First-principles data

- the gas-phase reaction Pt(MeCp)Me3 + NH3 → PtMe3(NH2) + MeCpH: transition-state theory on CCSD(T)//PBE0-D3(BJ) (remark: not checked against measurements; the saddle lies below the separated products; the barrier from the reactants' complex may be much higher) log10 of the rate per molecule in s⁻¹ at a co-reactant partial pressure of 100 Pa and 200 °C -11.7, log10 of the rate per molecule in s⁻¹ at a co-reactant partial pressure of 100 Pa and 300 °C -9.3, log10 of the rate per molecule in s⁻¹ at a co-reactant partial pressure of 100 Pa and 400 °C -7.6